Ca5YAg3 (Amm2) was studied in r2SCAN, where its D(E) averaged from about 0.4 eV below to about 0.4 eV above E_F equals 0.808 states/eV per atom and its energy of mixing ΔE_mix (reference states: Ca2Ag and Y2Ag, both in space group P-62m) equals 40.25 meV per atom.
Within EV93, a (10-10)-oriented BaMnP2Se8 surface (P-3) (15.8 Å film) is found to have a magnetic moment of 0.2 μ_B/atom.
Within r2SCAN, a (100)-oriented Co3Ag2Al surface (C2/m) (16.2 Å film) (remark: doubtful: the cells may differ in a second way, such as a distortion that only some of them made, so their differences needn't come from the stated change) is found to have a D(E) averaged from about 0.2 eV below to about 0.2 eV above E_F of 0.582 states/eV per atom and a spin polarization ratio near the Fermi energy of -48.04 %.
a (11-20)-oriented LaAuZnAs2 surface (P3m1) (8.6 Å film) was studied in r2SCAN, where its mean nearest-neighbour (NN) spacing equals 2.600 Å, its vertical distance between the film's topmost and bottommost nuclei equals 7.189 Å and its closest atom–atom distance equals 2.482 Å.
Within MEAM (force field), a (100)-oriented TiNi3Al4 surface (I4/mmm) (3.9 Å film) is found to have a surface energy per unit area of 1.6 J m-2.
Ti2PtPdGa2 (P-6m2) was studied in PBEsol, where its D(E) averaged from about 0.4 eV below to about 0.4 eV above E_F equals 0.666 states/eV per atom.
A Pb_Te^× center (next to 3 Cd, 2 Pb and 1 Sn) in PbCdSnTe3 (P1) (36-atom cell) was studied in r2SCAN, where its theoretical occupied-unoccupied gap equals 0.000 eV.
Within r2SCAN, a (010)-oriented TlTaSe3 surface (Pnma) (3.6 Å film) is found to have an electron affinity χ of 5.0 eV.
a (010)-oriented SrY2Te4 surface (Cmcm) (14.2 Å film) was studied in HSE06, where its E_vac − E_VBM equals 5.6 eV.
Sc4ZrRu5 (P4/mmm) was studied in PET-OMAD-S (machine-learned potential), where its heat of formation equals -0.6 eV per atom.
Within HSE06, a (11-20)-oriented La2LuScO6 surface (P-6m2) (3.8 Å film) is found to have a theoretical band-gap energy of 4.4 eV.
PdCuIn2Sn4 (P2/m) was studied in WC, where its D(E) averaged from about 0.4 eV below to about 0.4 eV above E_F equals 0.453 states/eV per atom.
A S_Te center in Hg2SeTe (I-42d) (1 in 8) was studied in HSE06 (remark: doubtful: it includes the strain energy of another functional's geometry), where its substitutional energy equals 0.3 eV.
Within PET-OMat-S (machine-learned potential), Ca2MgAg4Al3 (P-4m2) is found to have a heat of formation of -0.3 eV per atom.
Within HISS, a (110)-oriented RuPtNiAl3 surface (P4mm) (6.4 Å film) is found to have a theoretical band-gap energy of 0.0 eV.
Within PBEsol, Pt3ZnPbSb (Amm2) is found to have a speed of sound (longitudinal, polycrystalline) of 3.567 km s⁻¹, a transverse sound velocity v_t of the polycrystalline aggregate of 1.669 km s⁻¹ and a Debye temperature from elastic constants of 208.3 K.
Within r2SCAN, SrAlP2O8 (C2/m) is found to have a D(E) averaged from about 0.4 eV below to about 0.4 eV above E_F of 0.594 states/eV per atom.
Within r²SCAN+SOC, a Sn_In center in InTe-II (1 in 16) (remark: doubtful: it includes the strain energy of another functional's geometry) is found to have a substitutional energy of 0.4 eV.
CsCuCdS2 (Cmme) was studied in LDA, where its mean atomic volume equals 25 Å³/atom.
Within r²SCAN+D3(BJ), In2AlGa3Te5Se (Cm) is found to have a mean atomic volume of 31 Å³/atom.
Cd2Hg2Zn4Se5S3 (Pm) was studied in HSE06, where its theoretical band-gap energy equals 1.1 eV.
Within HISS, the (110) surface of Mg5LaAg4 (P4/mmm) (9.3 Å film) is found to have a D(E) averaged from about 0.2 eV below to about 0.2 eV above E_F of 0.396 states/eV per atom.
a (11-20)-oriented IrCo2Ni surface (P-6m2) (3.9 Å film) was studied in PBEsol, where its magnetic moment equals 1.3 μ_B/atom.
Within PBEsol, a S_P center in Ni8In2P (P4/mmm) (1 in 4) is found to have a D(E) averaged from about 0.4 eV below to about 0.4 eV above E_F of 0.802 states/eV per atom.
Within r2SCAN, Nb2Co3Ir3 (Fmmm) is found to have a D(E) averaged from about 0.4 eV below to about 0.4 eV above E_F of 0.645 states/eV per atom and an energy of mixing ΔE_mix (reference states: NbIr3 and NbCo3, both in space group Pm-3m) of 9.928 meV per atom.
A V_Y^× center (11-fold site) in Y6AlSb2 (P-62m) (27-atom cell) was studied in r2SCAN, where its average outward displacement of the defect's nearest neighbors equals -0.024 Å and its greatest distance moved by any host atom equals 0.410 Å.
Within SOGGA, a Te_Tl^× center (next to 12 Te and 2 Tl) in Tl2SnTe5 (Fmmm) (32-atom cell, from the pure elements) (remark: doubtful: it includes the strain energy of another functional's geometry) is found to have an energy of formation of 1.5 eV.
Within WC, a (100)-oriented CaPtAl surface (Pnma) (14.2 Å film) is found to have a D(E) averaged from about 0.2 eV below to about 0.2 eV above E_F of 0.575 states/eV per atom.
Within AM05, a Sn_Ge center (site 1 of 2) in Si4CGe3 (P-4m2) (1 in 12) (remark: doubtful: it includes the strain energy of another functional's geometry) is found to have a substitutional energy of 1.0 eV.
Within HSE06, the (010) surface of Mg2CdO3 (Cc) (5.0 Å film) is found to have a surface energy per unit area of 1.2 J m-2.
The (100) surface of CaLa2Ni2 (Cmmm) (6.2 Å film) was studied in HSE06, where its theoretical band-gap energy equals 0.0 eV.
Hf5Co2Au (I4/mcm) was studied in AM05, where its D(E) averaged from about 0.4 eV below to about 0.4 eV above E_F equals 1.011 states/eV per atom.